{"compound": "orthorhombic SrZrO3(010) surface", "space_group": "No. 62", "system": "outermost layer O, subsurface Zr and, on the other side, outermost layer SrO, subsurface O", "method": "r2SCAN", "mean specific surface energy [J m⁻²]": 1.25, "ESS − EV (filled surface states) [eV]": 0.89, "azimuthally averaged mean surface stress (tensile > 0) [N/m]": 0.8}
{"compound": "Ag3CrF7(110) surface", "space_group": "No. 8", "system": "outermost layer F, subsurface Ag and, on the other side, outermost layer AgF, subsurface F, Ag and F", "method": "r2SCAN", "mean specific surface energy [J m⁻²]": 0.36, "azimuthally averaged mean surface stress (tensile > 0) [N/m]": 0.0}
{"compound": "K4MgW3O12(001) surface", "space_group": "No. 2", "system": "outermost layer a half layer of K, subsurface O", "method": "r2SCAN", "mean specific surface energy [J m⁻²]": 0.29, "ESS − EV (filled surface states) [eV]": 0.14, "azimuthally averaged mean surface stress (tensile > 0) [N/m]": 0.1}
{"compound": "HfFeSi(100) surface", "space_group": "No. 62", "system": "outermost layer Hf, subsurface Hf and, on the other side, outermost layer Fe, subsurface Si", "method": "r2SCAN", "mean specific surface energy [J m⁻²]": 2.76, "azimuthally averaged mean surface stress (tensile > 0) [N/m]": 1.9}
{"compound": "Ni2ScSbO6(11-20) surface", "space_group": "No. 146", "system": "outermost layer O, subsurface 2 O and, on the other side, outermost layer O, subsurface O, O and Ni2ScSb", "method": "r²SCAN+U", "mean specific surface energy [J m⁻²]": 1.78, "ESS − EV (filled surface states) [eV]": 0.92, "depth of empty surface states below the conduction band minimum [eV]": 1.09, "azimuthally averaged mean surface stress (tensile > 0) [N/m]": 0.9}
{"compound": "CaPt3Ga2(0001) surface", "space_group": "No. 191", "system": "outermost layer CaGa2, subsurface 3 Pt and, on the other side, outermost layer 3 Pt, subsurface CaGa2", "method": "r2SCAN", "mean specific surface energy [J m⁻²]": 1.54, "azimuthally averaged mean surface stress (tensile > 0) [N/m]": 1.9}
{"compound": "WMo(001) surface", "space_group": "No. 65", "system": "outermost layer W, subsurface Mo and, on the other side, outermost layer Mo, subsurface W", "method": "r2SCAN", "mean specific surface energy [J m⁻²]": 3.27, "azimuthally averaged mean surface stress (tensile > 0) [N/m]": 3.6}
{"compound": "La4MgIr(100) surface", "space_group": "No. 216", "system": "outermost layer 2 Mg, subsurface La and, on the other side, outermost layer 2 Ir, subsurface 2 La", "method": "r2SCAN", "mean specific surface energy [J m⁻²]": 0.89, "azimuthally averaged mean surface stress (tensile > 0) [N/m]": 0.6}
{"compound": "Ba3SrIrO6(10-11) surface", "space_group": "No. 167", "system": "outermost layer a half layer of Ba, subsurface O", "method": "r2SCAN", "remark": "The ionisation energy lies outside the usual range, so it may be wrong", "mean specific surface energy [J m⁻²]": 1.13, "azimuthally averaged mean surface stress (tensile > 0) [N/m]": -0.1}
{"compound": "hexagonal YPdAl", "space_group": "P-62m", "system": "(0001) surface, ending in Y3Pd over Pd2Al3 and, on the other side, ending in Pd2Al3 over Y3Pd", "method": "r2SCAN", "mean specific surface energy [J m⁻²]": 1.59, "azimuthally averaged mean surface stress (tensile > 0) [N/m]": 0.6}
{"compound": "AuCu3-type ScIn3(100) surface", "space_group": "No. 221", "system": "outermost layer 2 In, subsurface ScIn and, on the other side, outermost layer ScIn, subsurface 2 In", "method": "r2SCAN", "mean specific surface energy [J m⁻²]": 0.79, "azimuthally averaged mean surface stress (tensile > 0) [N/m]": 2.2}
{"compound": "monoclinic Gd2O3", "space_group": "C2/m", "system": "(100) surface, ending in GdO over O and, on the other side, ending in O over Gd", "method": "r2SCAN", "mean specific surface energy [J m⁻²]": 1.21, "ESS − EV (filled surface states) [eV]": 0.27, "depth of empty surface states below the conduction band minimum [eV]": 0.65, "azimuthally averaged mean surface stress (tensile > 0) [N/m]": 0.8}
{"compound": "CdIn4Sb4Se", "space_group": "R3m", "system": "(10-11) surface, ending in half a plane of In over Sb, In and Se and, on the other side, ending in half a plane of In over Sb, In, Sb and Cd", "method": "r²SCAN+rVV10", "mean specific surface energy [J m⁻²]": 0.66, "azimuthally averaged mean surface stress (tensile > 0) [N/m]": 0.6}
{"compound": "CuInSe2", "space_group": "P-4m2", "system": "(100) surface, ending in CuSe over InSe and, on the other side, ending in InSe over CuSe", "method": "r²SCAN+rVV10", "mean specific surface energy [J m⁻²]": 0.69, "azimuthally averaged mean surface stress (tensile > 0) [N/m]": 0.7}
{"compound": "Tm2MgSe4 spinel(100) surface", "system": "outermost layer a half layer of Mg, subsurface Tm2Se4", "method": "r²SCAN+rVV10", "mean specific surface energy [J m⁻²]": 0.66, "azimuthally averaged mean surface stress (tensile > 0) [N/m]": 1.4}
{"compound": "Ca3GaO(110) surface", "space_group": "No. 221", "system": "outermost layer 2 Ca, subsurface CaGaO and, on the other side, outermost layer CaGaO, subsurface 2 Ca", "method": "r2SCAN", "mean specific surface energy [J m⁻²]": 1.04, "azimuthally averaged mean surface stress (tensile > 0) [N/m]": 0.4}
{"compound": "Gd11Y5O24(21-1) surface", "space_group": "No. 5", "system": "outermost layer 3 O, subsurface 3 O, 3 O, 3 O and 6 Gd and, on the other side, outermost layer 3 O, subsurface 3 O, 3 O, 3 O and Gd5Y", "method": "r2SCAN", "mean specific surface energy [J m⁻²]": 1.01, "ESS − EV (filled surface states) [eV]": 0.46, "depth of empty surface states below the conduction band minimum [eV]": 0.35, "azimuthally averaged mean surface stress (tensile > 0) [N/m]": 0.7}
{"compound": "La3NiSi3", "space_group": "Imm2", "system": "(101) surface, ending in La over Ni and, on the other side, ending in Si over La, Si, La and Si", "method": "r2SCAN", "mean specific surface energy [J m⁻²]": 1.16, "azimuthally averaged mean surface stress (tensile > 0) [N/m]": 0.8}
{"compound": "Pr2Pd2In(110) surface", "space_group": "No. 127", "system": "outermost layer Pr, subsurface 2 In and, on the other side, outermost layer Pd, subsurface Pr2Pd2", "method": "r2SCAN", "mean specific surface energy [J m⁻²]": 1.12, "azimuthally averaged mean surface stress (tensile > 0) [N/m]": 0.9}
{"compound": "antiperovskite Mn3PtN(100) surface", "space_group": "No. 221", "system": "outermost layer Mn2N, subsurface MnPt and, on the other side, outermost layer MnPt, subsurface Mn2N", "method": "r2SCAN", "mean specific surface energy [J m⁻²]": 1.71, "azimuthally averaged mean surface stress (tensile > 0) [N/m]": 2.4}
{"compound": "WN", "space_group": "Cm", "system": "(100) surface, ending in N over W", "method": "r2SCAN", "mean specific surface energy [J m⁻²]": 2.57, "azimuthally averaged mean surface stress (tensile > 0) [N/m]": 2.3}
{"compound": "Ta2GaC MAX phase(10-10) surface", "space_group": "No. 194", "system": "outermost layer 2 C, subsurface Ta2Ga and, on the other side, outermost layer Ta2Ga, subsurface Ta2Ga", "method": "r2SCAN", "mean specific surface energy [J m⁻²]": 2.78, "azimuthally averaged mean surface stress (tensile > 0) [N/m]": 1.5}
{"compound": "mullite-type LaMn2O5(110) surface", "system": "outermost layer Mn, subsurface 2 O, La and 3 O and, on the other side, outermost layer 2 O, subsurface Mn, La, 4 O, La, Mn, 2 O, Mn, 2 O, La and 4 O", "method": "r²SCAN+U", "mean specific surface energy [J m⁻²]": 1.46, "ESS − EV (filled surface states) [eV]": 0.59, "depth of empty surface states below the conduction band minimum [eV]": 0.52, "azimuthally averaged mean surface stress (tensile > 0) [N/m]": 0.0}
{"compound": "η-carbide-type Ti4Ni2O(110) surface", "system": "outermost layer 2 Ti, subsurface TiO and, on the other side, outermost layer Ni, subsurface Ti3Ni2O", "method": "r2SCAN", "mean specific surface energy [J m⁻²]": 2.45, "azimuthally averaged mean surface stress (tensile > 0) [N/m]": 1.9}
{"compound": "Nd10Au3As8O10(001) surface", "space_group": "No. 87", "system": "outermost layer 4 Nd, subsurface 10 O and, on the other side, outermost layer Nd, subsurface Au3As8", "method": "r2SCAN", "mean specific surface energy [J m⁻²]": 1.25, "azimuthally averaged mean surface stress (tensile > 0) [N/m]": 0.6}
{"compound": "UCo(211) surface", "space_group": "No. 199", "system": "outermost layer U (out of UCo), subsurface Co and, on the other side, outermost layer U, subsurface Co (out of UCo) and UCo", "method": "r2SCAN", "mean specific surface energy [J m⁻²]": 2.29, "azimuthally averaged mean surface stress (tensile > 0) [N/m]": 3.1}
{"compound": "Cr3Co(111) surface", "space_group": "No. 223", "system": "outermost layer Co, subsurface 3 Cr and, on the other side, outermost layer 3 Cr, subsurface Co", "method": "r2SCAN", "mean specific surface energy [J m⁻²]": 2.53, "azimuthally averaged mean surface stress (tensile > 0) [N/m]": -0.5}
{"compound": "Mg13Ir3(10-11) surface", "space_group": "No. 167", "system": "outermost layer 2 Mg, subsurface Mg and, on the other side, outermost layer Mg, subsurface Mg2Ir", "method": "r2SCAN", "mean specific surface energy [J m⁻²]": 1.06, "azimuthally averaged mean surface stress (tensile > 0) [N/m]": 0.9}
{"compound": "Pr2AlGe6(11-1) surface", "space_group": "No. 12", "system": "outermost layer 3 Ge, subsurface 2 Pr and, on the other side, outermost layer 2 Ge, subsurface Al", "method": "r2SCAN", "mean specific surface energy [J m⁻²]": 0.85, "azimuthally averaged mean surface stress (tensile > 0) [N/m]": 1.3}
{"compound": "Ge2SeS(012) surface", "space_group": "No. 26", "system": "outermost layer S, subsurface Se and Ge and, on the other side, outermost layer Se, subsurface S and Ge", "method": "r²SCAN+rVV10", "mean specific surface energy [J m⁻²]": 0.38, "azimuthally averaged mean surface stress (tensile > 0) [N/m]": 0.1}
{"compound": "Mo3MnGa2C2", "space_group": "P3m1", "system": "(10-11) surface, ending in Ga over Mo and C and, on the other side, ending in Mo over C", "method": "r2SCAN", "mean specific surface energy [J m⁻²]": 1.84, "azimuthally averaged mean surface stress (tensile > 0) [N/m]": 2.1}
{"compound": "CaBi2RhO6(001) surface", "space_group": "No. 14", "system": "outermost layer a half layer of BiO, subsurface BiO and, on the other side, outermost layer a half layer of BiO, subsurface O", "method": "r2SCAN", "mean specific surface energy [J m⁻²]": 0.86, "azimuthally averaged mean surface stress (tensile > 0) [N/m]": 0.8}